When TaTc (space group No. 221) is calculated with r²SCAN, the shear modulus is 142 GPa and the E-modulus is 364 GPa. We ran r2SCAN+rVV10 on As₅Ba₈Cl (space group No. 82) and found that its net magnetic moment μ is 0.0 μB per atom. When Cr₇Cs₂₄O₂₈W (space group No. 1) is calculated with HSE, the mass density is 4.83 g/cm³ and the E_compound − E_competing phases is 28 meV per atom. When Ge₂S₅Sb₂ (space group No. 164) is calculated with HSE, the computed band gap Eg is 0.3 eV. We ran r2SCAN+rVV10, without spin-orbit coupling, over all directions on BeCd₄Se₅ (space group No. 82) and found that its electron band mass is 0.14 mₑ. When a neutral calcium vacancy defect in CaGe₂Pt (space group No. 71) (Ca-rich) is calculated with r²SCAN, the defect formation enthalpy ΔHf is 3.0 eV. When Au₁₂Ca (space group No. 139) is calculated with r²SCAN, the net magnetic moment μ is 0.0 μB per atom. When a neutral O vacancy in zinc-blende CoO (space group F-43m) (O-rich) is calculated with r²SCAN, the defect formation enthalpy ΔHf is 4.0 eV. When a (0001)-oriented surface of aluminum monotelluride (space group No. 194) is calculated with r2SCAN+rVV10, the surface energy σ is 0.1 J/m². We ran r2SCAN+rVV10 on Ba2GeO4 (space group Pna21) and found that its Wulff shape elongation is 1.063, its flatness of the crystal's equilibrium form is 1.07 and its Wulff-averaged surface energy is 0.93 J/m². We ran G0W0 with spin-orbit coupling on O₄STe (space group No. 9) and found that its computed band gap Eg is 5.0 eV. We ran r2SCAN+rVV10 on AlInNa₂S₄ (space group No. 82) and found that its computed band gap Eg is 3.2 eV. When a neutral iodine vacancy defect in gold(I) iodide (space group No. 138) (I-rich) is calculated with r2SCAN+rVV10, the defect formation enthalpy ΔHf is 1.9 eV. We ran r²SCAN on sodium germanate (space group No. 36) and found that its shear modulus is 30 GPa and its E-modulus is 78 GPa. When H₂Mg₃O₁₂Si₄ (space group No. 2) is calculated with r2SCAN+rVV10, the net magnetic moment μ is 0.0 μB per atom. We ran r²SCAN on As₂Cd₂Sr (space group No. 164) and found that its E_form is -0.8 eV/atom. We ran r²SCAN on Na2GeS3 (space group P21/c) and found that its E_form is -1.0 eV/atom. When interstitial C in Ge2SbTe4 (space group C2/m) is calculated with r2SCAN+rVV10, the C binding energy (one added atom) is -2.51 eV, the lattice volume expansion due to a single carbon interstitial is 7.3 Å^3 and the Δμ_tot of the cell upon incorporation of a single C atom is 0.00 μ_B. When Ho₂Ni₂Si (space group No. 15) is calculated with r²SCAN (remark: 4f moments left out), the net magnetic moment μ is 0.0 μB per atom. We ran RPBE on a (010)-oriented surface of AsSbSe₃ (space group No. 14) and found that its hydrogen adsorption energy calculated with the RPBE functional is 1.08 eV. When a (010)-oriented surface of Cd₂MgSSe₂ (space group No. 44) is calculated with r2SCAN+rVV10, the surface energy σ is 0.6 J/m². When Mg₂S₃Zn (space group No. 43) is calculated with r²SCAN, the hole polaron level above the VBM is 1.26 eV and the hole self-trapping energy is 0.08 eV. We ran r2SCAN+U on La3SmFe4O12 (space group Pm) (remark: 4f moments left out) and found that its largest local moment is 3.93 μ_B, its μ0M is 0.00 T and its E(lowest non-FM order) − E(FM) is -233 meV per magnetic atom. We ran r2SCAN+rVV10 on Sc6ReSb2 (space group P-62m) and found that its net magnetic moment μ is 0.0 μB per atom.